Simulation summary

At the HSE06 on r²SCAN geometries level, a Ga atom (bonded to 4 O at 1.82 to 1.88 Å) (the 2nd highest in coupling of 4 such) in non-crystalline Ga-Zn oxide of metal composition Ga:Zn = 2:1 (defect-free, melt-quenched sample 3) (remark: such values missed their lab check; a learned potential made the glass; the sign means little, as η is near 1) shows a quadrupole interaction constant C_Q of the ⁷¹Ga nucleus of -13.8 MHz.